{"formula": "AlCuSe₂", "sg": "Amm2", "case": "silicon atom occupying an aluminum lattice site, 1 in 9", "xc": "PBE+rVV10L", "density of states within about 0.4 eV of the Fermi level [states/eV per atom]": 0.216}
{"formula": "Al₄CuZn", "sg": "I422", "case": "silver atom occupying a copper lattice site, 1 in 4", "xc": "RPBE", "density of states within about 0.4 eV of the Fermi level [states/eV per atom]": 0.270}
{"formula": "NbW₂", "sg": "I4/mmm", "xc": "TPSS", "density of states within about 0.4 eV of the Fermi level [states/eV per atom]": 0.429}
{"formula": "skutterudite-type NiP₃", "case": "neutral phosphorus self-interstitial, 32-atom cell", "xc": "DFT-LDA", "density of states within about 0.4 eV of the Fermi level [states/eV per atom]": 0.447}
{"formula": "Hf2TiCN2", "sg": "I4mm", "xc": "GGA-PBE", "density of states within about 0.4 eV of the Fermi level [states/eV per atom]": 0.308}
{"formula": "La₂MgNi₂", "sg": "P4/mbm", "case": "zinc atom occupying a nickel lattice site, 25% Zn", "xc": "GGA-PBEsol", "density of states within about 0.4 eV of the Fermi level [states/eV per atom]": 0.780}
{"formula": "Ir₂Sr", "sg": "I4₁/amd", "case": "lanthanum atom occupying a strontium lattice site, under -1% of biaxial strain in the (001) plane, 25% La", "xc": "r²SCAN", "density of states within about 0.4 eV of the Fermi level [states/eV per atom]": 0.786}
{"formula": "GeSiW", "sg": "Pmmn", "case": "aluminum atom occupying a germanium lattice site, 1 in 8", "xc": "GGA-PBE", "density of states within about 0.4 eV of the Fermi level [states/eV per atom]": 0.225}
{"formula": "Si₈Ti₅V₃", "sg": "Cmmm", "xc": "SCAN", "density of states within about 0.4 eV of the Fermi level [states/eV per atom]": 0.605}
{"formula": "HfZrBr3Cl3", "sg": "P31m", "case": "Se substituting for Cl, 16.7% Se", "xc": "DFT-LDA", "density of states within about 0.4 eV of the Fermi level [states/eV per atom]": 0.153}
{"formula": "S₂SeSn₂Te", "sg": "P3m1", "case": "antimony atom occupying a tellurium lattice site, under +1% of biaxial strain in the (0001) plane (on the ordered crystal's own axes), 1 in 4", "xc": "PBE+D3(BJ)", "density of states within about 0.4 eV of the Fermi level [states/eV per atom]": 0.296}
{"formula": "PdSi₄TiZr₂", "sg": "Pm", "case": "gallium atom occupying a silicon lattice site (site 2 of 4), 6.25% Ga", "xc": "GGA-PBE", "density of states within about 0.4 eV of the Fermi level [states/eV per atom]": 0.550}
{"formula": "AlTaCSi", "sg": "R3m", "xc": "GGA-PBEsol", "density of states within about 0.4 eV of the Fermi level [states/eV per atom]": 0.275}
{"formula": "B₄ScY", "sg": "Pmmm", "xc": "rSCAN", "density of states within about 0.4 eV of the Fermi level [states/eV per atom]": 0.286}
{"formula": "Al₅CuNi", "sg": "R3m", "case": "indium atom occupying an aluminum lattice site (site 3 of 5), 1 in 20", "xc": "r2SCAN+SOC", "density of states within about 0.4 eV of the Fermi level [states/eV per atom]": 0.362}
{"formula": "Mg₃Tl₂Zr₃", "sg": "Amm2", "xc": "LAK", "density of states within about 0.4 eV of the Fermi level [states/eV per atom]": 0.643}
{"formula": "ordered Hf₀.₆Ti₀.₄N", "sg": "Immm", "case": "carbon atom occupying a nitrogen lattice site (site 3 of 3), 20% C", "xc": "r2SCAN+rVV10", "density of states within about 0.4 eV of the Fermi level [states/eV per atom]": 0.330}
{"formula": "ordered Zr₀.₅Ti₀.₅Si", "sg": "Pmn2₁", "case": "neutral missing silicon atom (next to 2 Si, 3 Ti and 4 Zr), 32-atom cell", "xc": "GGA-PBE", "density of states within about 0.4 eV of the Fermi level [states/eV per atom]": 0.520}
{"formula": "CN₂Ta₃", "sg": "R32", "case": "titanium atom occupying a tantalum lattice site, 1 in 12", "xc": "r2SCAN+SOC", "density of states within about 0.4 eV of the Fermi level [states/eV per atom]": 0.473}
{"formula": "hcp Co", "sg": "P6₃/mmc", "case": "silver substitutional, under -1.2% of biaxial strain in the (0001) plane, 2.78% Ag", "xc": "GGA-PBEsol", "density of states within about 0.4 eV of the Fermi level [states/eV per atom]": 0.982, "spin polarisation near the Fermi level [%]": -49.71, "net spin moment of the cell [μB]": 55.35, "largest spin moment on one atom [μB]": 1.603}
{"formula": "CSi₃", "sg": "P3m1", "case": "neutral interstitial oxygen, 36-atom cell", "xc": "GFN1-xTB (tight binding)", "density of states within about 0.4 eV of the Fermi level [states/eV per atom]": 0.112}
{"formula": "Ge3Si3C2", "sg": "P3m1", "xc": "GGA-PBEsol", "density of states within about 0.4 eV of the Fermi level [states/eV per atom]": 0.155}
{"formula": "Mo2CrN3", "sg": "P-6m2", "case": "Sb substituting for Mo, 25% Sb", "xc": "r²SCAN", "density of states within about 0.4 eV of the Fermi level [states/eV per atom]": 0.521}
{"formula": "Si₄TaTi", "sg": "F222", "case": "neutral silicon-on-tantalum antisite defect, 48-atom cell", "xc": "vdW-DF-C09", "density of states within about 0.4 eV of the Fermi level [states/eV per atom]": 0.345}